According to rVV10, ReSn2S2Se4 in P3m1 has a formation energy of -0.21 eV/atom. At the LDA level, K2HgSiS2Se2 in C2 shows a mean electron effective mass of 0.21 m_e. According to PBEsol, KSrHgBi in F-43m has a volume of 33.0 Å³/atom. At the PBEsol level, InAl2AsSb2 in P3m1 shows a shear modulus (Hill average) of 26.44 GPa, a Young's modulus (Hill average) of 68.01 GPa, an elastic constant C11 of 90.86 GPa, an elastic constant C12 of 35.68 GPa, an elastic constant C13 of 30.22 GPa and an elastic constant C33 of 103.0 GPa.